{"compound": "β-Si3N4(0001) with 6.0 NH2 and 6.0 NH per nm²", "system": "surface N atom (bonded to 2 Si, and to Hf of the adsorbate; 1.4 Å below the adsorbate-free surface's top heavy atom) beside the adsorbed product of the step Hf-N-H* + WF6 → Hf-N-WF5* + HF (earlier: HfCl4 binds at N-H and loses Cl as HCl, then NH3 replaces the grafted group's Cl with NH2, releasing HCl (three times)), coverage 0.67 per nm²", "method": "HSE06 ΔSCF on r2SCAN+rVV10 geometries", "remark": "its lab check passed, but had no case like this; the product may have lower forms", "EB(N 1s) (adsorbate-free surface E_vac = 0, calibrated to one experimental line) [eV]": 400.04, "N 1s binding energy shift relative to the substrate peak [eV]": -0.40}
{"compound": "α-cristobalite SiO2(101) surface with 4.9 single silanol groups per nm²", "system": "N atom (in C2H7AlN; bonded to 2 H and Al; accepting an H bond from O) of the adsorbed product of the step O-AlEt2* + NH3 → O-AlEt(NH2)* + C2H6 (earlier: AlEt3 monomer binds at O-H and loses Et as C2H6), coverage 0.61 × 10¹⁴ cm⁻²", "method": "r2SCAN ΔSCF on r2SCAN+rVV10 geometries", "remark": "its lab check passed, but had no case like this; the product may have lower forms", "EB(N 1s) (adsorbate-free surface E_vac = 0, calibrated to one experimental line) [eV]": 403.89}
{"compound": "(0001) face of ruthenium with 25% of its hcp hollows filled by oxygen in a 2×2 superstructure", "system": "N atom (bonded to N, and to Ru of the surface) of intact adsorbed N2, coverage 0.99 × 10¹⁴ cm⁻²", "method": "RPBE ΔSCF on r2SCAN+rVV10 geometries", "BE(N 1s) relative to the Fermi edge with single-line experimental calibration [eV]": 400.08}
{"compound": "gaseous di-sec-butylamine (HNsBu2)", "system": "N atom (bonded to H and 2 C), isolated gas-phase molecule", "method": "r2SCAN ΔSCF on r2SCAN+rVV10 geometries", "N 1s BE (vs. E_vac, one-point calibration to experiment) [eV]": 403.98, "N 1s binding energy shift relative to N bonded to 3 H in gas-phase NH3 [eV]": -1.54, "initial-state component of the N 1s binding energy shift with respect to N coordinated by 3 H atoms in gaseous NH3 [eV]": -0.05, "final-state effect on the N 1s core-electron binding energy shift from N bonded to 3 H in gaseous NH3 [eV]": -1.49}
{"compound": "clean (100)-oriented TiN surface", "system": "N atom (bonded to H, C and N) of intact adsorbed benzotriazole, coverage 0.86 × 10¹⁴ cm⁻²", "method": "RPBE ΔSCF on r2SCAN+rVV10 geometries", "remark": "its lab check passed, but had no case like this", "BE(N 1s) relative to the Fermi edge with single-line experimental calibration [eV]": 401.13, "N 1s binding energy shift relative to the substrate peak [eV]": 3.92}
{"compound": "amorphous HfO2 surface with OH at an areal density of 6.7 nm⁻²", "system": "N atom (bonded to 2 C) of intact adsorbed 1,2,4-triazole, coverage 0.84 × 10¹⁴ cm⁻²", "method": "PBEsol ΔSCF on r2SCAN+rVV10 geometries", "remark": "its lab check passed, but had no case like this; one small patch, and a learned potential made the glass", "EB(N 1s) (adsorbate-free surface E_vac = 0, calibrated to one experimental line) [eV]": 404.18}
{"compound": "Mo(110) surface with a 1/2 ML (2×1) oxygen overlayer in threefold sites", "system": "N atom (in C9H17N2Zr; bonded to 2 C and Zr, and to Mo of the surface) of reacted ZrCp(NMe2)3 (split into C9H17N2Zr (on Mo and O) and C2H6N (on Mo)), coverage 0.89 × 10¹⁴ cm⁻²", "method": "RPBE ΔSCF on r2SCAN+rVV10 geometries", "remark": "its lab check passed, but had no case like this; other products may be lower", "BE(N 1s) relative to the Fermi edge with single-line experimental calibration [eV]": 398.26}
{"compound": "(10-10)-oriented AlN whose outermost Al atoms each carry one NH2 and whose outermost N atoms each carry one H", "system": "surface N atom (bonded to 2 H and Al, and to Al of the adsorbate; donating 2 H bonds to N; level with the adsorbate-free surface's top heavy atom) beside the adsorbed product of the step N-H* + AlMe2Cl → N-AlMeCl* + CH4, coverage 1.08 × 10¹⁴ cm⁻²", "method": "HSE06 ΔSCF on r2SCAN+rVV10 geometries", "remark": "its lab check passed, but had no case like this; the product may have lower forms", "EB(N 1s) (adsorbate-free surface E_vac = 0, calibrated to one experimental line) [eV]": 402.81, "N 1s binding energy shift relative to the substrate peak [eV]": 1.87}
{"compound": "bare RuAl(110)", "system": "N atom (bonded to C and N, and to Ru of the surface) of intact adsorbed benzotriazole, coverage 1.00 per nm²", "method": "r2SCAN ΔSCF on r2SCAN+rVV10 geometries", "remark": "its lab check passed, but had no case like this", "BE(N 1s) relative to the Fermi edge with single-line experimental calibration [eV]": 399.32}
{"compound": "hydroxylated α-Al2O3(0001) surface with 15.3 bridging OH groups per nm²", "system": "N atom (in C4H12NSi; bonded to 2 C and Si; accepting an H bond from O) of the adsorbed product of the step O-H* + SiH2(NEt2)2 → O-SiH2(NEt2)* + HNEt2, coverage 0.73 × 10¹⁴ cm⁻²", "method": "HSE06 ΔSCF on r2SCAN+rVV10 geometries", "remark": "its lab check passed, but had no case like this; the product may have lower forms", "EB(N 1s) (adsorbate-free surface E_vac = 0, calibrated to one experimental line) [eV]": 402.83}
{"compound": "orthorhombic Hf0.5Zr0.5O2 capacitor with TiN(111) electrodes", "system": "N atom (bonded to 6 Ti at 2.13 to 2.18 Å; 3.5 Å into the electrode from the electrode's outer plane that the polarization points towards) in a stack", "method": "r2SCAN ΔSCF", "remark": "atoms' shifts narrowly missed their lab check; one small model of the interface; the stack's own moments are left out", "N 1s XPS peak position in binding energy (EF = 0, calibrated to one measured peak) [eV]": 397.07, "N 1s binding energy shift relative to the average peak position in the electrode interior [eV]": 0.01}